{"compound": "Hf3ZrSb2As2", "space_group": "P3m1, #156", "system": "neutral interstitial arsenic, simulation box of 32 atoms", "method": "HISS", "density of states within about 0.4 eV of the Fermi energy [states/eV per atom]": 0.306}
{"compound": "γ-TeO2", "system": "phosphorus on the oxygen site (next to 1 Te), doped with 12.5% phosphorus", "method": "MS0", "cell spin magnetic moment [μB]": 0.999, "maximum local spin moment [μB]": 0.365}
{"compound": "TiPdIn", "space_group": "P63/mmc, #194", "system": "(10-10)-oriented surface, slab thickness = 8.0 Å", "method": "HSE06", "remark": "doubtful", "density of states within about 0.2 eV of the Fermi energy [states/eV per atom]": 0.766}
{"compound": "Mg2SeI2", "system": "2D sheet", "method": "HSE12s", "calculated widest band gap in the vicinity of the Fermi level [eV]": 3.501, "calculated E_LUMO − E_HOMO [eV]": 3.501}